Computed values

Calculations on Ga on Si's site next to interstitial H in zinc-blende SiGe [F-43m] (an ordered alloy, in its lowest form at each charge) with HSE06 (remark: the pair may not be bound; not checked against measurements) yield a defect level E(0/-2) − Ev, hydrostatic strain with ΔV/V₀ = -1.5% of 1.029 eV, a defect level E(0/-2) − Ev, hydrostatic strain with ΔV/V₀ = +1.5% of 1.082 eV and an ε(0/-2) − E_VBM for the lowest-energy orientation under [110] uniaxial stress at -1% strain of 0.973 eV.
Calculations on an N atom (bonded to H and 2 C, and to Si of the surface) of intact adsorbed HNEt2 on adsorbate-free (111) surface of CoSi2 with Si/Co/Si as its top three atomic layers (0.91 nm⁻² coverage) with r²SCAN+rVV10 yield a nitrogen–hydrogen bond length of 1.02 Å, a minimum N–C bond length of 1.50 Å, a maximum bond distance r_max(N–C) of 1.51 Å, a N(adsorbate)-Si(surface) bond distance of 1.97 Å and a perpendicular height above the outermost heavy atom of the adsorbate-free substrate of 1.9 Å.
With PBEsol, we obtain for tetragonal (P42/nmc) Hf0.5Zr0.5O2:Mn with Mn at a cation-site fraction of 9.38% and compensating V_O at an O-site fraction of 4.69% (cell and ions relaxed to zero stress, single Zr15Hf14Mn3O61 SQS cell) (remark: the same calculation in r2SCAN+rVV10 missed its lab check; the tetragonal cell is distorted, and is tetragonal only on average; linear only in small fields) a mean static relative permittivity at constant strain of 36.0, a smallest eigenvalue of the static εr tensor at zero strain change of 27.9, an intermediate principal value of the clamped static dielectric tensor of 31.2 and a maximum principal value of the clamped static dielectric tensor (constant strain) of 48.8.
Calculations on an ordered monolayer of the thiol C18H38S (R-SH → RS* + ½ H2, R = octadecyl) on adsorbate-free Pt(111) surface (packing density 4.28 molecules/nm², 2 per supercell) with rev-vdW-DF2 (remark: this kind of calculation missed its lab check) yield a SAM thickness (uncoated surface's top atom to molecules' top atom, H atoms excluded) of 19.2 Å.
With rev-vdW-DF2, we obtain for the reaction Ti(CH3)2Cp2* → Ti(CH2)(CH3)Cp2* + H* on Si-terminated C49-TiSi2(021) (axes a < c < b) (remark: this method puts whole depositions too far uphill) a reaction energy at infinite separation of the adsorbed species of -0.45 eV.
Calculations on an extra K atom in hydrogenated amorphous carbon (a-C:H) with 36% H (charge 0, mean over cells) with PBEsol on r²SCAN geometries (remark: not checked against measurements; the glass is a bond-switching model; charge or spin leaves the guest in some cells; an electronic state is unsure) yield a ΔE‡ for 10 Å migration from the lowest-energy site of 1.39 eV.
With r²SCAN on HSE06 geometries, we obtain for the arsenic–vacancy pair (E center) (As_Si–V_Si) in c-Si (charge 0, spin 1/2, about Cs symmetry, nucleus: Si with 4 Si at 2.36 Å, 3.82 Å from the atom with the most spin) a spin-up minus spin-down electron count in the atom's Voronoi cell of 0.037 electrons.
Calculations on one potassium atom on an unsupported GaSe monolayer with one selenium vacancy on the upper side with r²SCAN+rVV10 (remark: this method missed its lab check; may not be converged) yield a transition-state energy relative to the isolated atom, for passage through the sheet of 1.42 eV, a saddle-point energy for K permeation through the sheet, relative to bulk K of 2.34 eV and an energy relative to an adatom on the pristine sheet at the transition state for passing through of 2.53 eV.
With r²SCAN+rVV10 with PBEsol's Born charges and ε∞, we obtain for tetragonal BaZrO3 [I4/mcm] (remark: its symmetry isn't settled) a static dielectric constant (at 0 K) of 48.6.
Calculations on a fluorine–lithium defect pair (F_O–Li_Zn) in monoclinic InGaZnO4 [P2/m] (cation-ordered structure, lowest-energy configuration for each charge state) with HSEsol (remark: one charge would lose its carrier to a band; not checked against measurements) yield a (2+/+) level relative to the valence band maximum of -0.06 eV, a dε(+2/+1)/dP, referenced to the VBM of -27 meV/GPa and a linear pressure coefficient of E_CBM − ε(+2/+1) of 49 meV/GPa.
With rev-vdW-DF2 on r²SCAN+rVV10 geometries, we obtain for one In atom on free-standing pristine monolayer InSe (remark: not checked against measurements) a through-sheet diffusion barrier from where the atom lands of 2.00 eV.
Calculations on the bound C–vacancy pair, with the vacancy on the Cu site, in tetragonal CuAl2 [I4/mcm] (C adjacent to 5 Al) with r²SCAN (remark: rough, from a coarse k-mesh) yield a relaxation volume of 0.8 Å^3.